Calculated properties

DFT (LDA) run on Cl (space group C2/m) (remark: doubtful: it includes the strain energy of another functional's geometry) finished: structural energy difference relative to the I-43m form = -101.4 meV per atom
DFT-PBEsol run on F3Mn (space group Pm-3m, cubic) finished: total magnetic moment per atom = 1.00 μ_B/atom
HSE06+D3(BJ) run on BrCa2FeO3 (space group P4/nmm, tetragonal) (remark: not the ground state) finished: total magnetic moment per atom = 0.71 μ_B/atom
DFT-r2SCAN run on Al2Fe4Pt (space group R-3m, rhombohedral), at 2 GPa finished: DOS near E_F (about ±0.2 eV) = 0.525 states/eV per atom, DOS spin polarization near E_F = -34.17 %, maximum local spin moment = 2.563 μ_B